DFT results

bare m-ZrO2(-111) surface, C atom (bonded to 2 H, N and C; one of 4 alike) of intact adsorbed SiH2(NEt2)2, at a coverage of 0.75/nm² by r2SCAN on r2SCAN+rVV10 geometries -> C Bader charge (ground state) 0.39 e, q_Bader(C) with the core hole (hole charge included) -0.74 e, increase in the adsorbate's Bader electron population with the core hole (an overestimate of the charge transfer) 0.13, CLS_max − CLS_min for C 1s over like atoms (initial state) 0.47 eV
gas-phase dissociative ionization e⁻ + ScCp2(SH) → ScCp2⁺ + SH + 2 e⁻ by r2SCAN-D4//ωB97X-D3(BJ) (remark: not checked against measurements) -> thermodynamic threshold (T = 0 K) 9.01 eV
inverse spinel Zn2SnO4 (No. 91), Cu_i, atoms exchanged with reservoirs of the pure elements by rev-vdW-DF2 with HSE06 band edges (remark: a lower state may be missing; not checked against measurements) -> ΔH_f (E_F = E_VBM + E_g/2) 1.45 eV, ground-state defect charge for E_F − E_V = E_g/2 1 e
Ge, N_Ge-O_i complex, total spin moment of 0 μB in the +1 charge state and 1 μB in the 0 charge state by DD-r2SCAN (remark: other motions may carry the capture; the carrier moves to other atoms on the way, and a lower barrier may exist; such barriers missed their lab check, and real ones can be far lower) -> non-radiative electron-capture barrier by Marcus theory, starting from charge state +1 0.09 eV
(La, Sc) co-substituted perovskite BaTiO3 (4 La on Ba sites and 4 Sc on Ti sites per 8 formula units), single SQS, fully relaxed, space group Cc, pseudocubic a ≤ b ≤ c by LDA (remark: the same calculation in PBEsol on the r2SCAN+rVV10 structure missed its lab check) -> ε_∞ along a 5.57, ε_∞ (E ∥ b) 5.57, ε^∞_cc 5.67
amorphous indium gallium oxide with an atomic In:Ga ratio of 1:2, O atom (bonded to 3 Ga; 3.84 Å from the defect) at interstitial H (charge -1; as H on metal; nearest metals Ga at 1.6 Å, In at 1.9 Å, Ga at 2.9 Å, Ga at 3.3 Å and In at 3.6 Å) by HSE06 on r2SCAN geometries (remark: such values missed their lab check; a learned potential made the glass; usually not the lowest form at this charge) -> ¹⁷O quadrupole coupling constant (C_Q) 5.30 MHz
the aqueous cleavage of the Si-O bond of Si(CH2SiH3)(OH)2-OSiH3 (a cluster model of a low-k film or a silane's monolayer) by water (helped by H3PO4), 3 further explicit waters, etchant at 1 mol/L, associative path by ωB97M-V/SMD//B3LYP-D4 (remark: this method missed its lab check) -> effective activation Gibbs energy at 25 °C (maximum rise above the lowest preceding minimum, reactants included) 95.1 kJ/mol, log10 of the Eyring rate constant per bond (s⁻¹) at 25 °C and 1 M etchant -3.9, log10 of the dilute-limit bimolecular TST rate constant per bond in M⁻¹ s⁻¹ at 25 °C -3.9
AlN, Be_Al-Ca_Al complex, charge -1, spin 1/2, about C1 symmetry, nucleus: Ca with 5 N at 2.18 to 2.92 Å, part of the defect, 2.21 Å from the atom with the most spin by HSE -> ⁴³Ca quadrupolar coupling constant C_Q -2.40 MHz, EFG asymmetry parameter η 0.41, spin-up minus spin-down electron count in the atom's Voronoi cell 0.051 electrons, s-orbital spin population in the atom's PAW sphere 0.009 electrons, local p-channel spin population (PAW-sphere projection) 0.013 electrons, atomic d spin population ρ_d (PAW sphere) 0.033 electrons